{"formula": "hexagonal AlN", "sg": "P63mc, hexagonal", "case": "wurtzite, uniaxial tension along [10-11], all other stress components relaxed", "xc": "r2SCAN meta-GGA", "length of the most stretched Al–N bond at 21.9% tensile strain [Å]": 2.354}